First-principles data

1. amorphous InGaO_x (In/Ga = 1/2), O atom (bonded to 2 In and 1 Ga; 2.62 Å from the defect) at interstitial H (charge -1; as H on metal; nearest metals In at 1.8 Å, In at 2.0 Å, Ga at 2.8 Å, In at 3.0 Å and In at 3.6 Å): r2SCAN (remark: not checked against measurements; a learned potential made the glass; usually not the lowest form at this charge; includes a lasting rearrangement of the glass; without the cell's charged background, about 0.2 eV higher per unit of positive charge; with the core hole its sign may differ) initial-state O 1s binding-energy shift (relative to its element's mean in the defect-free film) 0.05 eV, initial-state O 1s binding-energy shift (relative to the same atom without the defect) -0.03 eV